monoclinic CaAg₂ intermetallic (No. 12) was studied in r²SCAN, where its calculated band gap equals 0.00 eV. monoclinic Ti₃VC₂Si₂ (No. 6) was studied in HSEsol+SOC, where its calculated band gap equals 0.00 eV. Tl2CdZnF6 (P4/mmm) (at 2 GPa) was studied in SCAN+rVV10, where its calculated band gap equals 3.94 eV. Within HSE06+D3(BJ), trigonal Hf₂ZrSeTe₅ (No. 156) is found to have a calculated band gap of 0.00 eV.